* cubic diamond (C), substitutional Pd (Pd_C), charge +1, spin 1/2, about C3v symmetry, nucleus: C with 4 C at 1.54 to 1.57 Å, 2.55 Å from the atom with the most spin, mean of 6 alike: DD-PBE0 on HSE06 geometries isotropic HFCC for ¹³C 5.96 MHz, b(¹³C) (where A∥ = a + 2b) 1.30 MHz, Voronoi spin population of the atom 0.009 electrons
* 4H-SiC, vanadium incorporated on the Si sublattice, 4H polytype, charge -1, spin 1, on the quasi-cubic site of Si, about C3v symmetry, nucleus: C with 3 Si at 1.84 to 1.85 Å and 1 V at 2.03 Å, 2.03 Å from the atom with the most spin, mean of 3 alike: PBEsol on HSE06 geometries isotropic HFCC for ¹³C -10.9 MHz, b(¹³C) (where A∥ = a + 2b) 0.30 MHz, Voronoi spin population of the atom 0.010 electrons